Calculations on a (100)-oriented Ga16 Ir7 Ti6 surface (Fm-3m, No. 225) with r²SCAN yield a specific surface energy of 1.40 J m-2.

Calculations on dipalladium silicide (I4/mmm, No. 139) with r²SCAN yield a mass per unit volume of 8.71 g/cm³, an E<sub>compound</sub> − E<sub>competing</sub> phases of 61 meV per atom, an atomisation energy per atom of 4.91 eV/atom and a density of states at the Fermi energy of 0.36 per eV per atom. In the lab, Pd2Si (Fe2P type, P-62m) shows a density of 9.589 g/cm³ (X-ray density).

Calculations on interstitial C in Lu2ZrO5 (Cmcm) with r²SCAN yield a binding energy (BE) of one additional C atom of -4.95 eV, a relaxation volume Ω<sub>rel</sub> of an interstitial carbon atom of 5.4 Å^3 and a net spin moment change of the simulation cell after inserting one carbon atom of 0.00 μB.

Calculations on Ca1 Mg15 N24 Ta8 (P1, No. 1) with r2SCANh yield a computed band gap in the presence of spin-orbit coupling of 4.09 eV, a mass per unit volume of 5.69 g/cm³ and an E<sub>compound</sub> − E<sub>competing</sub> phases of 64 meV per atom.

Calculations on interstitial He in Ti5Si2Sb (I4/mcm) with r²SCAN yield a binding energy (BE) of one additional He atom of -1.54 eV, a relaxation volume Ω<sub>rel</sub> of an interstitial helium atom of 4.0 Å^3 and a net spin moment change of the simulation cell after inserting one helium atom of 0.00 μB.

Calculations on HfTiN2 (R-3m) with r²SCAN yield a mass per unit volume of 9.96 g/cm³, an E<sub>compound</sub> − E<sub>competing</sub> phases of 40 meV per atom, an atomisation energy per atom of 7.07 eV/atom and a density of states at the Fermi energy of 0.39 per eV per atom.

Calculations on a lithium interstitial (Li<sub>i</sub>) in Cu2 Hg1 S2 Se2 Sn1 (C2, No. 5) with the study of a defect (r2SCAN, against HSE06's band edges) yield a defect formation enthalpy at mid-gap E<sub>F</sub> under the growth conditions most favourable to the defect of 0.47 eV and an interstitial E<sub>f</sub> at E<sub>F</sub> = E<sub>g</sub>/2 (elemental chemical potential) of -1.51 eV.

Calculations on Ag2 La2 Zn15 (R-3m, No. 166) with r²SCAN yield a bulk modulus K of 88 GPa.

Calculations on the (20-1) surface of Zr2CuGa3 (Cm) with r2SCAN+rVV10 yield a specific surface energy of 1.88 J m-2.

With LDA, we obtain for Ga2 Sn1 Te1 (I-42d, No. 122) a Wulff-averaged surface energy of 0.595 J m-2, a percentage of total facet area from the dominant form in the equilibrium morphology of 43 %, a flatness of the Wulff polyhedron of 1, an elongation of the equilibrium crystal shape of 1.02, a sphericity of the equilibrium crystal shape of 0.97 and an energy of formation of a 5 nm nanocrystal of 0.028 eV/atom.

Calculations on a (101)-oriented Na1 Rb1 S1 surface (P4/nmm, No. 129) with r²SCAN yield a specific surface energy of 0.33 J m-2.

Calculations on Cs8Cu16V7WSe32 (P1) with r2SCAN+rVV10 yield a ΔE<sub>f</sub> of -0.81 eV/atom.